Computed values

HoZn2 [Imma]
functional: r2SCAN meta-GGA
unscreened plasma energy of free electrons: 4.29 eV
least unscreened plasma energy over polarisations: 3.88 eV
lowest plasmon: 13.45 eV
plasmonic quality −ε1/ε2 at 633 nm: 0.54
sunlight absorbed by an opaque piece: 38 %
daylight through a 10 nm film: 38 %

SrMgZn [P-62m]
functional: r2SCAN meta-GGA
formation energy: -0.2 eV per atom

Rb2PuO2F4 [C2/m]
functional: r2SCAN meta-GGA
magnetisation: 0.15 T

Nb2CuSi2 [Immm]
functional: r2SCAN meta-GGA
elastic constant (C44): 131 GPa
elastic constant (C55): 121 GPa
elastic constant (C66): 122 GPa